ωB97X-D3(BJ) predicts that the oxidative addition Pt(CH3)2(CO)2(g) + CH4(g) → PtH(CH3)3(CO)2(g) (remark: the path may end in a higher isomer of the product) has a Hirshfeld charge on the Pt in the product of 0.41 e.